tantalum carbide in Fm-3m, F at a vacancy trap on the Ta sublattice, F next to 5 Ta and 7 C, host C displaced off the lattice sites, including the vacancy's formation, F taken from HF with release of H2, removed Ta referred to the pure element
functional: r2SCAN
remark: not checked against measurements
solution energy (without zero-point energy): 5.92 eV
solution energy (with zero-point energy): 5.84 eV

In-Ga-Zn oxide (amorphous, 1:3:2 metal atomic ratio), O atom (neighbours Ga at 1.81 Å (which has 4 O), In at 2.11 Å (5 O), In at 2.34 Å (5 O); 2.06 Å from the defect) at an O vacancy (charge +2; the missing O was bonded to 1 In, 1 Ga and 1 Zn; nearest metals Zn at 1.7 Å, Ga at 2.0 Å, In at 2.3 Å, Ga at 2.6 Å and Ga at 2.8 Å), smeared by 1 eV, energy axis anchored to the peak position measured for ZnO
functional: r²SCAN with a full core hole
remark: not checked against measurements; a learned potential made the glass
peak cross-section of the O K-edge absorption (1st of 3 peaks): 1.07 Mb
peak cross-section of the O K-edge absorption (2nd of 3 peaks): 0.78 Mb
peak cross-section of the O K-edge absorption (3rd of 3 peaks): 0.39 Mb